According to transition-state theory on rev-vdW-DF2//r2SCAN+rVV10 (no better than guessing on published processes), the initial uptake of tricarbonyl(2,3-dimethylbutadiene)ruthenium after the inhibitor butanal (100 Pa; a layer with a one-molecule gap in each cell wherever it stays) on bare Ru(0001) versus amorphous Si3N4 with 4.3 NH2 and 4.3 NH per nm² (precursor at 10 Pa) (remark: this method missed its lab check on sticking probabilities; first steps on ideal surfaces, not a film's selectivity; one patch of a glass that a learned potential made; the slab has a lower form; this approach missed its lab check on selectivity; uptake on Ru(0001) may be too high) has a log10 uptake rate on Ru(0001) minus log10 uptake rate on Si3N4 at 150 °C of 17.5, a log10 uptake rate on Ru(0001) minus log10 uptake rate on Si3N4 at 250 °C of 15.0 and a log10 uptake rate on Ru(0001) minus log10 uptake rate on Si3N4 at 350 °C of 13.1.